Task: estimate the optB88-vdW//rev-vdW-DF2 result for CH₂OH on Cp-precovered Rh(111) (1.9 Cp/nm²) (1.57 nm² cell) (remark: the same calculation in rev-vdW-DF2 missed its lab check on clean surfaces).
Answer: formation energy taking CH₄(g), H₂O(g) and H₂(g) as reference states 0.97 eV

Q: What does RPBE//rev-vdW-DF2 give for CH₃CHI on (111)-oriented iridium with a preadsorbed MeCp density of 1.9 × 10¹⁴ cm⁻² (1.61 nm² cell) (remark: the same calculation in rev-vdW-DF2 missed its lab check on clean surfaces)?
A: The formation energy taking CH₄(g), HI(g) and H₂(g) as reference states is 2.32 eV.

Task: estimate the r²SCAN result for interstitial-type Ga defect near the boundary of non-crystalline Al₂O₃ on non-crystalline InGaZn₄O₇ (0.2 Å into the amorphous Al2O3 from interface 1, bonded to 4 O at charge +3, bonded to 3 O + 2 Zn at charge +1, Fermi level at the VBM of amorphous InGaZn4O7, against α-Ga) (remark: one site in one model; not checked against measurements).
Answer: ΔHf (q = +2) -2.00 eV and ΔHf (q = +1) -0.81 eV

Task: estimate the DD-PBE0 result for one Cl atom replacing one O atom in amorphous In-Ga-Zn oxide (In:Ga:Zn atomic ratio 5:1:3) (at an O site originally bonded to Zn at 1.99 Å, In at 2.05 Å, In at 2.09 Å, Fermi level at the conduction band minimum, against ½Cl2 and ½O2) (remark: a learned potential made the glass; not checked against measurements; one site in one model; includes a lasting rearrangement of the glass).
Answer: charged-state formation energy (q = +1) 0.98 eV

Q: What does r2SCAN+rVV10//rev-vdW-DF2 give for N(CH₃)₂-precovered (3.6 nm⁻²), Al-terminated Al₃Ti(110) with adsorbed AlH(CH₃) (1.4 nm² cell) (remark: the same calculation in rev-vdW-DF2 missed its lab check on clean surfaces; the layer rearranges into a higher form than its reference, and a lower one may exist)?
A: The reaction energy for formation from Al(s) and CH₄(g) is -0.32 eV and the ΔΔE_ads vs. clean surface (positive = weaker binding) is -0.11 eV.

Q: What does RPBE//rev-vdW-DF2 give for Hf(CH3O)(MeCp)2(CH3)(NH) adsorbed on Hf/N-terminated HfN(100) (remark: the same calculation in rev-vdW-DF2 missed its lab check; some starts fell apart, so it may be short-lived)?
A: The formation energy w.r.t. Hf(s) + CH₄(g) + H₂O(g) + NH₃(g) + H₂(g) is 13.33 eV.

Task: estimate the rev-vdW-DF2 result for NH₂ on PF₃-precovered Ru(0001) (2.9 PF₃/nm²) (1.02 nm² cell) (remark: this method missed its lab check on clean surfaces).
Answer: ΔE_form (ref. NH₃(g) and H₂(g)) -0.82 eV and ΔΔE_ads vs. clean surface (positive = weaker binding) -0.07 eV

Task: estimate the HSE06 result for V_Ge near the SiO₂/Si₀.₇₅Ge₀.₂₅(110) interface with Si₀.₇₅Ge₀.₂₅ coherently strained to Si (8.7 Å into the Si0.75Ge0.25 from interface 1, at a site bonded to 2 Ge + 2 Si, Fermi level at the VBM of Si0.75Ge0.25, against Ge) (remark: one site in one model; not checked against measurements).
Answer: ΔHf (q = +2) 4.11 eV, ΔHf (q = +1) 3.80 eV, ΔHf (q = 0) 3.62 eV, ΔHf (q = -1) 4.10 eV, ΔHf (q = -2) 4.94 eV and ΔHf (q = -3) 6.15 eV

Task: estimate the HSE06 result for Zn replacing Hf near the interface of an amorphous HfO₂ layer on amorphous In₃GaZn₂O₈ (0.9 Å into the amorphous HfO2 from interface 2, at a site bonded to 8 O, Fermi level at the VBM of amorphous In3GaZn2O8, against hcp Zn and hcp Hf) (remark: one site in one model; includes a wider rearrangement of the stack; a hybrid's energy for a metal is a doubtful reference; not checked against measurements).
Answer: ΔHf (q = +1) 8.22 eV and ΔHf (q = 0) 9.04 eV

Task: estimate the HISS result for a-Ga₂O₃ + 1 H2O (incorporated molecularly or as 2 OH) (at a site beside a void where it rests at charge 0 as two hydroxyls, with O bonded to Ga at 1.89 Å, Ga at 2.10 Å, and O bonded to Ga at 1.87 Å, Ga at 1.90 Å, Fermi level at the conduction band minimum, against water vapour) (remark: a learned potential made the glass; not checked against measurements, and a related check on crystals missed; without dispersion; one site in one model; includes a lasting rearrangement of the glass).
Answer: charged-state formation energy (q = 0) -1.10 eV

Task: estimate the HISS result for chlorine substituting for oxygen in amorphous indium gallium oxide with In:Ga = 1:5 (mean over sites, Fermi level at the conduction band minimum, against ½Cl2 and ½O2) (remark: a learned potential made the glass; not checked against measurements).
Answer: charged-state formation energy (q = +1) 2.96 eV

Q: What does r²SCAN give for interstitial C near the interface of nitrided SiO2 on the polar faces of 4H-SiC (1.8 Å into the amorphous SiO2 from interface 1, the Si face, (0001), of 4H-SiC against nitrided SiO2, bonded to 1 C + 1 H at charge +2, bonded to 1 C + 2 Si at charge -2, Fermi level at the VBM of 4H-SiC, against graphite) (remark: one site in one model; not converged with the cell's size; not checked against measurements)?
A: The ΔHf (q = -2) is 5.83 eV.

Q: What does optB88-vdW//rev-vdW-DF2 give for MoCp(NO) adsorbed on Mo(111) (remark: the same calculation in rev-vdW-DF2 missed its lab check; some starts fell apart, so it may be short-lived)?
A: The formation energy w.r.t. Mo(s) + CH₄(g) + NH₃(g) + H₂O(g) + H₂(g) is 4.65 eV.

Q: What does RPBE//rev-vdW-DF2 give for Al(acac) adsorbed on Al-terminated Ni2Al3(10-11) (acac: acetylacetonate) (remark: the same calculation in rev-vdW-DF2 missed its lab check)?
A: The E_f (vs. Al(s), CH₄(g), H₂O(g), H₂(g)) is 4.69 eV.

Q: What does HSE06 give for interstitial oxygen near the SiO₂/Si(110) heterointerface (0.9 Å into the amorphous SiO2 from interface 2, bonded to 2 Si at charge 0, Fermi level at the VBM of Si, against O2 molecules) (remark: one site in one model; the defect moves or rebonds away from this site; not checked against measurements)?
A: The ΔHf (q = 0) is -3.63 eV.

Q: What does r2SCAN+rVV10//rev-vdW-DF2 give for SiH₃SiH₂* on Ni/Si-terminated NiSi(111) precovered with 2.6 PF₃/nm² (1.16 nm² cell) (remark: the same calculation in rev-vdW-DF2 missed its lab check on clean surfaces)?
A: The ΔE_form (ref. SiH₄(g) and H₂(g)) is -0.91 eV and the ΔΔE_ads vs. clean surface (positive = weaker binding) is 0.16 eV.

Task: estimate the HSE06 result for O_i near the Al₂O₃/Al₀.₂₅Ga₀.₇₅N(0001) interface (3.8 Å into the amorphous Al2O3 from interface 1, the Ga face, (0001), of Al0.25Ga0.75N against Al2O3, bonded to 2 Al + 1 O at charge 0, bonded to 3 Al at charge -2, Fermi level at the VBM of Al0.25Ga0.75N, against O2 molecules) (remark: one site in one model; not checked against measurements).
Answer: ΔHf (q = 0) 0.51 eV, ΔHf (q = -1) 2.24 eV and ΔHf (q = -2) 3.64 eV

Task: estimate the HISS result for interstitial H near the interface of pseudomorphic Si on Si0.75Ge0.25(001) (4.1 Å into the Si from interface 1, bonded to 2 Si at charge +1, bonded to 1 Si at charge -1, Fermi level at the VBM of Si0.75Ge0.25, against H2 molecules) (remark: one site in one model; not checked against measurements).
Answer: ΔHf (q = +1) 0.87 eV, ΔHf (q = 0) 1.80 eV and ΔHf (q = -1) 2.54 eV

Q: What does HSE06 give for H_i near the HfO₂/GaAs(110) interface (6.2 Å into the GaAs from interface 2, the lower (110) face of GaAs against HfO2, bonded to 1 As + 1 Ga at charge +1, bonded to 1 Ga at charge -1, Fermi level at the VBM of GaAs, against H2 molecules) (remark: one site in one model; its depth differs with its charge; not checked against measurements)?
A: The ΔHf (q = +1) is 0.79 eV.

Task: estimate the r²SCAN result for interstitial O in amorphous In-Ga-Zn oxide (In:Ga:Zn = 2:1:2) (at a site where it rests at charge 0 as a peroxide ion, with O bonded to Ga at 1.97 Å, In at 2.24 Å, and O bonded to Zn at 1.98 Å, Zn at 2.00 Å, Zn at 2.43 Å, Fermi level at the conduction band minimum, against ½O2) (remark: a learned potential made the glass; not checked against measurements, and a related check on crystals missed; a single hole may be bound too weakly; one site in one model; includes a lasting rearrangement of the glass).
Answer: charged-state formation energy (q = -1) 0.19 eV

Task: estimate the HSE06 result for near-interface oxygen vacancy in a-ZrO₂/a-Al₂O₃ (3.2 Å into the amorphous ZrO2 from interface 1, at a site bonded to 3 Zr, Fermi level at the VBM of amorphous ZrO2, against O2 molecules) (remark: one site in one model; a lower structure may be missing; not checked against measurements).
Answer: ΔHf (q = +2) -3.08 eV

Task: estimate the HSE06 result for V_Si near the interface of HfO₂/SiO₂ on Si(001) (1.7 Å into the Si from interface 1, the upper (001) face of Si against SiO2, at a site bonded to 4 Si, Fermi level at the VBM of Si, against Si) (remark: one site in one model; includes a wider rearrangement of the stack; not converged with the cell's size; not checked against measurements).
Answer: ΔHf (q = -2) 5.36 eV